Simulation summary

| formula | space group | system | theory | remark | result |
|---|---|---|---|---|---|
| (100)-oriented CoGe2 surface | C2/m | 3.6 Å thick film | HSE06 | doubtful: it includes the strain energy of another functional's geometry | surface formation energy 1.21 J/m² |
| (11-20)-oriented CsClF6 surface | R-3 | 15.8 Å thick film | LDA | - | theoretical bandgap 3.07 eV |